First-principles data

| compound | symmetry | functional | volume [Å³ per atom] |
|---|---|---|---|
| hexagonal CaZrIr6Si4 | #191 | DFT (PBE) | 16.2 |